Computed values

Sr2LuInTe4 [P2/m], pressure: 3 GPa by r²SCAN → theoretical energy band gap 0.00 eV
ScInS2 [R3m], pressure: 3 GPa by M06-SX → theoretical smallest direct gap 2.250 eV
CrCo2Te4 [C2/m] by v2-sregTM → theoretical energy band gap 0.00 eV
Sr2Mg5Si3 [P4mm] by GGA-PBEsol → formation energy -0.29 eV atom⁻¹
Sc5AsO4 [Immm] by MACE-MPA-0 (machine-learned potential) (remark: without LO-TO splitting) → highest optical phonon frequency at Γ 441 cm^-1
BaLaBiZrO6 [R3] by vdW-DF-cx (remark: doubtful: it includes the strain energy of another functional's geometry) → formation energy -2.92 eV atom⁻¹
Nb3CoNi2Si3 [P3m1], under biaxial strain of -0.5% in the (0001) plane by LAK (remark: doubtful: the average over energy may be far from the value at the Fermi level itself, and can even change the other way) → DOS within ~0.2 eV of EF 0.469 states/eV per atom
ZnSbAs [P3m1] by M06-SX → theoretical energy band gap 0.00 eV
Mg2SnCdS4 [C2/m] by GGA-PBEsol → conduction-band effective mass 0.32 m₀
Ca4Sb2S [I-42d], under biaxial strain of +1% in the (001) plane, other dimensions fixed by GGA-PBEsol → theoretical energy band gap 1.08 eV
RbKCdO2 [I4mm], under biaxial strain of -1.5% in the (001) plane by mBEEF → mh* (harmonic average over directions) 2.419 m₀, strain energy Es 1.737 meV atom⁻¹, half-trace of the in-plane stress tensor (compression negative) -0.660 GPa
BaSrZr2O6 [Amm2] by WC → formation energy -3.51 eV atom⁻¹
Pd3Au2Ga2 [C2/m], -3% [001] uniaxial strain by HSE12s → theoretical energy band gap 0.00 eV
CaZn2Si2 [I4/mmm] by PET-MAD-S 1.6 (machine-learned potential) → volume 17.8 Å³/atom
Sc3GaSe3S3 [R3] by r²SCAN → mh* (harmonic average over directions) 0.520 m₀
CaAl2Bi2 [R-3m] by GGA-PBEsol → formation energy -0.23 eV atom⁻¹
Ba2Fe2OSe2H2 [I4/mmm] by PBEsol+DMFT → theoretical energy band gap 1.77 eV
In2Al5Sb6As [R3m], -4.5% biaxial strain in the (0001) plane, other dimensions held by PBEsol0 → theoretical smallest direct gap 1.452 eV
Cs2KRbS6 [Cm] by MS0 → volume 32.7 Å³/atom
Sr4SeTe3 [Cmmm], ε = +2.4% along [100], all other strain components zero by BLYP+D3 → mh* (harmonic average over directions) 0.399 m₀
Sc5Ge3 [P63/mcm], under biaxial strain of -1.5% in the (0001) plane by r²SCAN → volume 19.7 Å³/atom
Ce2Se2BrCl [P-4m2], ε = +2% along [001], all other strain components zero by PBEsol+SOC → net magnetic moment μ 0.30 Bohr magnetons per atom
Ti10B5CSi4 [Pm], +1% [100] uniaxial strain by SCAN+rVV10 → DOS within ~0.4 eV of EF 0.435 states/eV per atom
Tl2BaPtO4 [I-4m2] by r2SCAN+rVV10 (remark: doubtful: a missing or small moment may come from starting with too little spin, or none) → DOS within ~0.2 eV of EF 1.171 states/eV per atom